Calculated properties

Within rev-vdW-DF2, SnSeTe [R3m] (on the lattice of MoSeTe) is found to have a lowest zone-center optical phonon frequency (negative if imaginary) of 59.08 cm⁻¹.

GaAlBi2 [P3m1] was studied in DFT (r2SCAN), where its lowest zone-center optical phonon frequency (negative if imaginary) equals 30.41 cm⁻¹.